First-principles data

At the DFT-r2SCAN level, ScCuAuAl (space group F-43m, #216) shows an electronic DOS at the Fermi energy of 0.38 per eV per atom.

At the DFT-r2SCAN level, Mo2RhIr5 (space group Amm2, #38) shows an electronic DOS at the Fermi energy of 0.58 per eV per atom.